DFT results

At the PBEsol on r²SCAN geometries level, Rh diffusion by exchange with a vacancy in molybdenum disilicide (I4/mmm) (starting from Rh on Si's site and a vacancy of Si, whose lowest pair has Rh moved to Mo's site) (remark: the same calculation in r2SCAN missed its lab check; may not be converged with the cell's size; an upper bound) shows an activation energy of diffusion at a fixed vacancy concentration of 0.39 eV.
At the r2SCAN level, an In atom (neighbours O at 2.08, 2.11, 2.11, 2.16, 2.23 and 2.35 Å; nearest metal In at 3.20 Å; 3.78 Å from the defect) at an O vacancy holding one H (charge 0; as H on metal; the missing O was bonded to 1 In and 2 Ga; nearest metals Ga at 1.8 Å, Ga at 2.2 Å, In at 2.4 Å, In at 3.2 Å and In at 3.7 Å) in amorphous InGaZnO₄ quenched at 3 K/ps (remark: not checked against measurements; a learned potential made the glass; it may ionize in a larger cell; this method's Ga and In couplings were 30 to 70% too small in two measured radicals; the isotropic part lacks core polarization; this form is never the stable one in HSE06) shows an isotropic ¹¹⁵In hyperfine coupling of 86.5 MHz, a principal ¹¹⁵In hyperfine value (smallest in size) of 85.4 MHz, a principal ¹¹⁵In hyperfine value (middle in size) of 85.6 MHz and a principal ¹¹⁵In hyperfine value (largest in size) of 88.4 MHz.
According to LAK on r²SCAN geometries, ZnO (space group P63mc) doped with 1.2×10²¹ cm⁻³ P (2.78% of the Zn sublattice) (periodic array of neutral dopants, at the undoped r2SCAN lattice, site symmetry m, no spin-orbit coupling) (remark: the same calculation in HSE06 missed its lab check; another form is close in energy, and other methods may prefer it) has a calculated change in the band gap (undoped host with as many electrons in jellium) of -0.009 eV, a rise of the absorption edge (undoped host with as many electrons in jellium) of 1.313 eV, an optical effective mass (undoped host with as many electrons in jellium) of 0.469 m_e and a unscreened plasma energy (undoped host with as many electrons in jellium) of 1.86 eV.
At the harmonic transition-state theory on optB88-vdW//rev-vdW-DF2 level, the reaction NbCp2* + H* → Nb(Cp)* + CpH* on Si-terminated NbSi2(10-12) (remark: the same calculation in rev-vdW-DF2 missed its lab check on barriers; a lower path, on which other bonds change too, may exist; the barrier may be far too high, as the path may not begin at the reactant's lowest pose; the path's real top is probably higher; only an estimate, as no saddle converged) shows a log10 of the backward rate constant in s⁻¹ (300 °C, per site at unit coverages) of -8.8.
At the r²SCAN+rVV10 level, the reaction H* + H* → H2(g) (recombinative desorption) at two top atoms that face each other across a trough (Ge-H and Sn-H) on H-terminated Ge(110) (1.36 nm² cell) shows a H-H distance at the transition state (a bond that the reaction forms) of 0.77 Å, a Ge-H distance at the transition state (a bond that the reaction breaks) of 2.30 Å, a Sn-H distance at the transition state (a bond that the reaction breaks) of 2.75 Å and a lower bound on the transition state's imaginary frequency of 170 cm-1.
According to PBEsol, the Mg solute atom at the (110) surface of molybdenum (Im-3m) (unreconstructed, with the step along [1-11], on the vicinal (5 4 -1) surface with terraces 11.5 Å wide, one Mg per 8.1 Å of step, with Mg in place of a step-edge Mo atom) has a height above the unrelaxed step edge of 0.20 Å, an offset from the unrelaxed step edge towards the lower terrace of 0.10 Å and a shortest Mg-Mo distance of 2.83 Å.
At the r2SCAN level, the P–vacancy complex (PSi–VSi) in zinc-blende SiGe (F-43m) (an ordered alloy, net spin 1 μB at charge -2 and 0 μB at charge -3) (remark: the same atoms are lower as another defect; one charge would lose its carrier to a band) shows a mass-weighted displacement ΔQ between the charge states (-2/-3) of 2.28 amu^½ Å and a largest displacement of an atom between the charge states (-2/-3) of 0.12 Å.
According to B3LYP-D4/C-PCM, transition state 2 along the aqueous HF₂⁻ + NH₄⁺ pathway cleaving Si-N in Si(OH)₂F-NHSiH₃, a cluster representing silicon nitride (3 further explicit waters, etchant at 1 mol/L, its parts already together, associative path; at this point: H transfer) has a Si-N distance (bond to the leaving group) of 1.809 Å and a magnitude of the imaginary frequency of 964 cm-1.